## polar orthorhombic (Pca21) Hf0.5Zr0.5O2 with Ce on 6.25% of the cation sites, epitaxially strained to the (111) plane of the polar phase at -3% biaxial strain, in its own lowest-energy orientation, single Hf15Zr15Ce2O64 SQS
r2SCAN+rVV10 results
remark: not checked against measurements
energy relative to the polar orthorhombic Pca2_1 film: -0.7 meV per formula unit